When O-deficient site (V_O) with added F close to the a-Al2O3/a-SiO2 interface (a-Al2O3 side of interface 2, d = 1.2 Å) is calculated with HISS (remark: one site in one model; shallow levels aren't counted), the stable charge q between the valence and conduction band edges of a-Al2O3 is 1 e.